Relaxed structures from a DFT study of the gas-phase reaction CoCp2 + Si(OH)3(Si(OH)3) → Co(Si(OH)3)Cp + Si(OH)3(cyclo[CHCHCHCHCH]); second reactant: a molecular model of an oxygen vacancy, surface modeled: silica

They can include metastable forms and fragments. Learned potentials proposed many of the starting structures.

A free molecule (5 C, 1 Co, 8 H, 3 O and 1 Si atoms, quartet), relaxed in ωB97X-D3(BJ):
18
pbc="F F F"
Co 0.019 0.101 0.767
C 1.89 1.082 1.348
H 1.939 1.81 2.159
C 1.695 1.376 -0.032
H 1.532 2.365 -0.46
C 1.731 0.153 -0.754
H 1.584 0.043 -1.828
C 1.943 -0.902 0.175
H 2.007 -1.964 -0.065
C 2.044 -0.333 1.477
H 2.233 -0.877 2.403
O -2.024 -0.389 -1.965
H -1.52 -1.134 -2.303
Si -2.061 -0.242 -0.297
O -3.121 1.025 -0.118
H -3.527 1.322 -0.94
O -2.728 -1.624 0.344
H -3.638 -1.816 0.088

A free molecule (5 C, 1 Co, 8 H, 3 O and 1 Si atoms, doublet), relaxed in ωB97X-D3(BJ):
18
pbc="F F F"
Co 0.143 -0.304 -0.271
C 1.032 -1.943 0.743
H 1.943 -2.442 0.412
C -0.298 -2.292 0.374
H -0.587 -3.129 -0.262
C -1.195 -1.391 1.036
H -2.283 -1.4 0.954
C -0.428 -0.455 1.757
H -0.81 0.376 2.349
C 0.966 -0.779 1.555
H 1.812 -0.252 1.995
O 1.272 2.609 -1.843
H 2.111 2.177 -2.031
Si 0.181 1.725 -0.972
O -0.529 0.486 -1.994
H -1.479 0.486 -2.156
O -0.991 2.828 -0.628
H -0.86 3.7 -1.017

The reactants' complex (10 C, 1 Co, 16 H, 6 O and 2 Si atoms, doublet), relaxed in ωB97X-D3(BJ):
35
pbc="F F F"
Co 0.327 -1.562 -0.584
C 1.126 -0.723 -2.323
H 2.051 -0.149 -2.382
C -0.18 -0.182 -2.16
H -0.434 0.869 -2.038
C -1.078 -1.28 -2.103
H -2.157 -1.214 -1.955
C -0.342 -2.489 -2.381
H -0.762 -3.493 -2.419
C 1.012 -2.145 -2.523
H 1.841 -2.832 -2.686
C -0.592 -2.177 1.176
H -1.66 -2.373 1.278
C 0.405 -3.15 0.837
H 0.218 -4.191 0.573
C 1.644 -2.484 0.787
H 2.602 -2.921 0.504
C 1.43 -1.107 1.159
H 2.203 -0.345 1.267
C 0.06 -0.939 1.469
H -0.41 -0.037 1.857
O -2.28 1.075 -0.041
H -1.739 0.274 -0.049
Si -1.689 2.332 0.83
O -2.575 3.611 0.308
H -2.163 4.474 0.424
O -1.883 2.069 2.458
H -2.779 1.946 2.789
Si 0.608 2.704 0.757
O 0.743 4.327 0.527
H 1.621 4.694 0.381
O 1.256 2.192 2.185
H 0.656 2.24 2.939
O 1.47 1.976 -0.433
H 1.455 1.01 -0.427

An intermediate (10 C, 1 Co, 16 H, 6 O and 2 Si atoms, doublet), relaxed in ωB97X-D3(BJ):
35
pbc="F F F"
Co -0.138 -0.329 0.197
C -0.656 0.618 -1.535
H -0.236 1.6 -1.766
C -2.08 0.381 -1.79
H -2.865 1.094 -1.536
C -2.235 -0.874 -2.347
H -3.184 -1.347 -2.608
C -0.952 -1.482 -2.458
H -0.751 -2.479 -2.858
C 0.031 -0.59 -1.965
H 1.086 -0.645 -2.228
C -1.365 -2.041 0.56
H -1.755 -2.684 -0.225
C -0.108 -2.183 1.198
H 0.641 -2.948 1.004
C 0.04 -1.083 2.1
H 0.892 -0.896 2.749
C -1.153 -0.29 2.036
H -1.358 0.596 2.632
C -2.011 -0.882 1.074
H -2.976 -0.494 0.757
O 2.803 0.587 -1.068
H 2.429 1.473 -1.193
Si 2.092 -0.184 0.207
O 2.772 -1.697 0.13
H 3.194 -1.888 -0.714
O 2.669 0.466 1.641
H 3.626 0.404 1.734
Si 0.049 1.84 0.581
O 1.1 2.69 -0.426
H 1.478 3.452 0.026
O -1.454 2.531 0.507
H -1.581 3.234 1.152
O 0.561 2.246 2.107
H 1.397 1.804 2.325
